First-principles data

Q: What does PBEsol on HSE06 geometries give for the Nb(Hf)–Si(Hf) center in monoclinic HfO₂ (charge -1, spin 1, about C1 symmetry, nucleus: Nb with 7 O at 2.10 to 2.31 Å, part of the defect and with the most spin)?
A: The net spin on the atom (in its Voronoi cell) is 1.296 electrons.

Q: What does HSE06 ΔSCF on r2SCAN+rVV10 geometries give for an N atom (in F4H3N2W; bonded to 2 H, N and W) of the adsorbed product of the step O-WF5* + N2H4 → O-WF4(NHNH2)* + HF (earlier: WF6 binds at O-H and loses F as HF) on α-cristobalite SiO2(101) with 4.9 single silanols per nm² (coverage 0.61 per nm²) (remark: its lab check passed, but had no case like this; the product may have lower forms)?
A: The core-level N 1s binding energy (from the vacuum level of the adsorbate-free surface, calibrated to one measured line) is 407.81 eV.